With PBEsol ΔSCF on r²SCAN+rVV10 geometries, we obtain for a surface Ta atom (bonded to 5 N, and to F of the adsorbate; 0.5 Å below the adsorbate-free surface's top heavy atom; one of 2 alike) beside reacted CF4 (split into CF2 (on Ta) and 2 × F (on Ta)) on bare cubic TaN(100), distorted (coverage 0.65 per nm²) (remark: its lab check passed, but had no case like this; the thin slab distorts; the surface is metastable, as it has a lower form; the slab is probably too thin, so it may be 0.4 eV off; other products may be lower) a core-level Ta 4f7/2 binding-energy shift (relative to the substrate's own line) of 0.23 eV.